DFT results

Q: What does harmonic transition-state theory on optB88-vdW//rev-vdW-DF2 give for the reaction SiCl2* → SiCl* + Cl* on Si-terminated Mo3Si(110) precovered with 11.8 O per nm² (1.35 nm² cell) (remark: the same calculation in rev-vdW-DF2 missed its lab check on clean surfaces' barriers; the layer has a lower arrangement that the search missed; the saddle has no imaginary mode on a rigid slab; the surface itself rearranges; the layer rearranges into a higher form than its reference, and a lower one may exist; any barrier to entering the layer is left out)?
A: The log10 of the probability of reaction per impinging gas molecule at 300 °C, provided the layer does not block it is 0.0.

Task: estimate the B3LYP-D4/C-PCM result for the aqueous cleavage of the Zr-O bond of Zr(OSiH3)2(OH)-OSiH3 (a cluster model of a silicate of Zr) by water (3 further explicit waters, in pure water, hydrolysis) (remark: this method missed its lab check; the metal has fewer neighbors than in many solids, so may react far more easily than its film; the metal may hold too few waters; ωB97M-V's barriers on metals are below measured ones; forms with a further bridge, which can be much lower, were left out).
Answer: ΔG at 25 °C from the lower to the upper of the two points defining the ωB97M-V barrier 50.6 kJ/mol

Task: estimate the LAK on r2SCAN geometries result for an O atom (bonded to 3 In and 1 Ga at 1.96 to 2.25 Å) in amorphous InGaO_x (In/Ga = 2/1) (no defects, quench #5) (remark: such values missed their lab check; a learned potential made the glass).
Answer: ¹⁷O quadrupole coupling C_Q (eQV_zz/h) -2.04 MHz

Task: estimate the DFT-HSE06 result for F at an interstitial site neighboring substitutional Au in elemental silicon (lowest formation energy configuration for each q) (remark: the spin is unsure; it may have changed its form).
Answer: defect level (0/-1) above E$_{v}$ with -2% biaxial strain in the (001) plane, in the energetically preferred orientation 0.789 eV and defect level (0/-1) above E$_{v}$ with +2% biaxial strain in the (001) plane, in the energetically preferred orientation 0.765 eV

Task: estimate the DFT-PBEsol result for Si on Zr's site at the prismatic ⟨a⟩ edge dislocation in Zr [P63/mmc] (Burgers vector 1/3⟨11-20⟩, line along [0001], glide plane (1-100), one defect per 10.2 Å of line).
Answer: d$_{NN}$(Si) in the bulk 3.04 angstrom and Löwdin charge of Si in the bulk -0.38 e

Q: What does r2SCAN+rVV10 give for the reaction Al-N + H2 → Al-H + H-N of one molecule with one Al-N bond in amorphous phase of Al$_{3}$O$_{3}$N (at one 1.93 Å bond picked for a low product, with the attacked Al bonded to 2 O and 2 N, and the leaving N to 4 Al at angles of 100°, 107° and 107° to the bond, at the transition state) (remark: a learned potential made the glass; other bonds change too)?
A: The imaginary vibrational frequency with the remaining glass atoms frozen is 700 cm⁻¹, the Al(attacked)–N(leaving) distance is 2.70 angstrom, the Al···H separation of the attacked centre and the guest molecule's attacking atom is 1.81 angstrom, the H(attacking)–H(transferred) distance is 0.89 angstrom and the distance between the leaving-group nitrogen and the transferring hydrogen is 1.47 angstrom.

Task: estimate the DD-PBE0 on HSE06 geometries result for Ti replacing Hf neighboring Si replacing Hf in baddeleyite-type hafnium(IV) oxide (charge -1, spin 1/2, about C1 symmetry, nucleus: O with 1 Ti at 2.01 Å and 2 Hf at 2.06 to 2.10 Å, 2.01 Å from the atom with the most spin).
Answer: a$_{iso}$(¹⁷O) 4.28 MHz, ¹⁷O anisotropic hfi parameter (A∥ − a)/2 -2.19 MHz, ¹⁷O quadrupole coupling constant -1.14 MHz and spin-up minus spin-down electron count in the atom's Voronoi cell 0.011 electrons

Task: estimate the HSE06 ΔSCF result for an N atom (bonded to 4 Ga at 1.94 to 2.08 Å; 3.1 Å from the defect's centre; 6.0 Å into the GaN from the interface at the N face (000-1) of GaN) at an N vacancy (charge -1; 6.0 Å into the GaN from the interface at the N face (000-1) of GaN) in a stack of Si3N4 on the polar faces of GaN (remark: atoms' shifts narrowly missed their lab check; one small model of the interface).
Answer: N 1s core-level shift relative to the same atom in the defect-free structure -0.46 eV

Task: estimate the PBE0-D3(BJ)/SMD//B3LYP-D4 result for Si-H bond cleavage in SiH(GeH$_{3}$)(OH)-H (SiGe cluster model) by aqueous HF (3 extra explicit H2O, [etchant] = 1 M, associative pathway) (remark: this method missed its lab check; the change with temperature is unreliable).
Answer: log₁₀(k$_{TST}$/s⁻¹) per bond (80 °C, [etchant] = 1 M) 2.5

Q: What does RPBE//rev-vdW-DF2 give for cleavage of SiH$_{3}$Cl* into SiH$_{3}$* + Cl* on a tetragonal WSi$_{2}$(112) slab terminated by Si and pre-covered by 9.6 CO per nm² (surface cell area 1.24 nm²) (remark: the layer has a lower arrangement that the search missed; the surface itself rearranges; counts from the reactant's rearranged layer; the top may be too high, as its layer is in a higher form than the reactant's; the search may have missed a lower arrangement of the layer; may include a further rebuilding of the surface; the layer is metastable)?
A: The E$_{TS}$ relative to the gas-phase reactant is 2.59 eV.

Q: What does RPBE//r2SCAN+rVV10 give for the reaction 1/2 Br2(g) → Br(surface) on initially bare Pd(111), after adsorbing 11.4 Br per nm² (0.79 nm² cell) (remark: r2SCAN+rVV10 missed its lab check; a rebuilt layer, which a real surface needn't reach; its electronic state is in doubt; r2SCAN+rVV10's magnetism here may be an artefact)?
A: The coverage-averaged reaction energy, 0 → this coverage is -0.63 eV and the mean energy of reaction for raising the coverage from 7.6 per nm² to this value is -0.33 eV.

Q: What does HISS give for O replacing C neighboring N replacing C in 4H-carborundum (one C(h) and one C(k) site, total magnetic moment 1 μB in charge state 0 and 0 μB in charge state -1, metastable configuration for charge 0) (remark: one charge is never the lowest (negative U); it has rearranged away from the named sites; one vibration describes it poorly; from an extrapolated curve; such values missed their lab check)?
A: The HR factor, q = -1, starting at the q = 0 geometry is 30.